First-principles data

We ran HSE06 hybrid DFT on CHf2P [P6_3/mmc] and found that its energy of formation is -1.23 eV/atom.
We ran vdW-DF3-opt1 on Pd2V3 [I4/mmm] and found that its energy of formation is -0.23 eV/atom.
When YScHf2Ag2 [P-1] is calculated with HSE06 hybrid DFT, the energy of formation is -0.11 eV/atom.
We ran DFT (PBEsol) on Ti6FeRuRh4 [I4/mmm] and found that its energy of formation is -0.69 eV/atom.
We ran r²SCAN+SOC on Cu3As [Pm-3m] and found that its energy of formation is 0.48 eV/atom. Measurements on Cu3As (phase not stated) find a formation enthalpy of -11.7 kJ/mol (298 K).
We ran DFT (PBEsol) on W3Zn [Pm-3n] and found that its energy of formation is 0.18 eV/atom.
When AgCuIn2Te4 [I-42m] is calculated with r²SCAN+D3(BJ), the energy of formation is -0.33 eV/atom.
When A15 SnZr3 is calculated with HSE06 hybrid DFT, the energy of formation is -0.38 eV/atom.
We ran DFT-LDA on Ag2Ba2H2SeTe [P4mm] (remark: doubtful: it includes the strain energy of another functional's geometry) and found that its energy of formation is -0.79 eV/atom.
We ran AM05 on H2Rb2Te [C2/c] (remark: doubtful: it includes the strain energy of another functional's geometry) and found that its energy of formation is -0.57 eV/atom.
We ran r²SCAN+rVV10 on TiCu2 [Cmcm] and found that its energy of formation is -0.12 eV/atom.
We ran HSE06 hybrid DFT on TaAu3 [Pmmn] and found that its energy of formation is 0.00 eV/atom.
We ran r²SCAN+D3(BJ) on P2Te [P21/m] and found that its energy of formation is 0.11 eV/atom.
When CuNiSr2 [R3m] is calculated with DFT-LDA, the energy of formation is -0.07 eV/atom.
We ran HSE06 hybrid DFT on Cs2HgSnSe4 [I-4] and found that its energy of formation is -0.84 eV/atom.
When AsF6O2Pt [Cmmm] is calculated with SevenNet-0 (machine-learned potential) (remark: doubtful: it includes the strain energy of another functional's geometry), the energy of formation is -1.04 eV/atom.